Simulation summary

Q: What does DFT-HSE06 give for C5H9DyN2O8 (space group No. 20) (remark: 4f levels left out)?
A: The calculated least direct gap is 6.42 eV.

Task: estimate the r²SCAN+rVV10 result for C18H15CrNO3 (space group No. 2).
Answer: electrons per atom (filled shells, C 2p) 2.7, band centre from the valence band top (filled shells, C 2p) -5.27 eV, electrons per atom (filled shells, O 2p) 4.5 and band centre from the valence band top (filled shells, O 2p) -5.95 eV